{"compound": "zinc-blende BP", "system": "As_B defect, +2 charge state, excluding phonon scattering by free carriers", "method": "r²SCAN + T-matrix and Boltzmann transport", "remark": "this method missed its lab check on dopants that give free carriers", "threshold defect concentration (lowering the lattice thermal conductivity at 300 K by 10%) [cm⁻³]": 1.5e+18, "threshold defect concentration (lowering the lattice thermal conductivity at 300 K by 50%) [cm⁻³]": 3.8e+19}